DFT results

crystal	system	theory	remark	conversion energy ΔE_conv [eV]
bare (-111) surface of monoclinic ZrO2	reaction Zr* + 2 In(CH3)3(g) → [2 In in Zr's place, with 2 CH3 adsorbed]* + Zr(CH3)4(g) at a top Zr atom (originally bonded to 6 O), surface unit cell of 1.33 nm²	rev-vdW-DF2//r2SCAN+rVV10	not checked against measurements; a state may be metastable	3.10
GeO2 (rutile, P4₂/mnm, clean (110) surface)	reaction Ge* + SiCl4(g) → [1 Si in Ge's place]* + GeCl4(g) at a top Ge atom (originally bonded to 5 O), surface unit cell of 1.43 nm²	ωB97M-V//r2SCAN+rVV10	not checked against measurements; sensitive to the slab's thickness	-1.15
clean bixbyite Y2O3(111)	reaction Y* + B(CH3)3(g) → [1 B in Y's place]* + Y(CH3)3(g) at a top Y atom (originally bonded to 5 O), surface unit cell of 1.94 nm²	ωB97M-V//r2SCAN+rVV10	not checked against measurements	6.35